Ir(CH2CHCH2)(CH2CHCH) adsorbed on Ir(211)
functional: rev-vdW-DF2
shortest iridium-iridium bond from adsorbate to surface: 2.62 angstrom
shortest interfacial C–Ir bond, adsorbate C to surface Ir: 2.08 angstrom
largest Ir-C bond length inside the adsorbate: 2.20 angstrom
longest carbon-carbon bond length in the adsorbate: 1.49 angstrom